{"compound": "GaN₃ScY", "space_group": "Imm2, No. 44", "method": "PW91", "remark": "doubtful: it includes the strain energy of another functional's geometry", "enthalpy of formation [eV per atom]": -1.14}
{"compound": "Ca₂O₆SiTi", "space_group": "P4/mmm, No. 123", "method": "PBE", "enthalpy of formation [eV per atom]": -2.97}